First-principles data

CaY₂Co in C2/m was studied in DFT (r2SCAN), where its Y–Co nearest-neighbor distance equals 2.81 Å and its NN Ca–Ca separation equals 3.61 Å.
Within r2SCAN+rVV10, C₁₀H₈Br₂N₂Zn in C2/c is found to have a H–C nearest-neighbor distance of 1.08 Å, a N–C nearest-neighbor distance of 1.34 Å, a N–Zn nearest-neighbor distance of 2.04 Å and a Zn–Br nearest-neighbor distance of 2.35 Å.
LiNiCoF₆ in P4₂nm was studied in r2SCAN+U, where its Co–F nearest-neighbor distance equals 1.88 Å, its Ni–F nearest-neighbor distance equals 1.97 Å and its Li–F nearest-neighbor distance equals 1.98 Å.
CaYRhGe₂ in C2/m was studied in DFT (r2SCAN), where its Rh–Ge nearest-neighbor distance equals 2.47 Å, its Y–Ge nearest-neighbor distance equals 2.94 Å and its Ca–Ge nearest-neighbor distance equals 2.97 Å.
C₁₈H₉F₄N₃O₄ in P1̄ was studied in r2SCAN+rVV10, where its C–H nearest-neighbor distance equals 1.07 Å, its NN N–N separation equals 1.13 Å, its NN C–C separation equals 1.21 Å, its C–O nearest-neighbor distance equals 1.21 Å, its C–F nearest-neighbor distance equals 1.33 Å and its C–N nearest-neighbor distance equals 1.39 Å.
BaRhSi in P4/nmm was studied in r2SCAN+rVV10, where its Rh–Si nearest-neighbor distance equals 2.37 Å and its Ba–Si nearest-neighbor distance equals 3.36 Å.
Ca₂Cu₄As₃P in P4̄m2 was studied in DFT (r2SCAN), where its Cu–As nearest-neighbor distance equals 2.38 Å, its Cu–P nearest-neighbor distance equals 2.42 Å and its Ca–As nearest-neighbor distance equals 3.12 Å.
Within r2SCAN+rVV10, Sc₃Te₂Se₂ in C2/m is found to have a Sc–Se nearest-neighbor distance of 2.65 Å and a Sc–Te nearest-neighbor distance of 2.92 Å.